Simulation summary

Formula & System & Functional & Remark & min E_seg vs. substitutional solute in bulk RuAl (E_seg < 0: segregation favored) [eV] \\
\hline
Ni_Ru substitution at the CSL Σ9 (221)[1-10] symmetric tilt boundary in RuAl (CsCl structure) & solute concentration at the boundary of 1 atom/0.80 nm² & GGA-PBEsol & not checked against measurements & -0.04 \\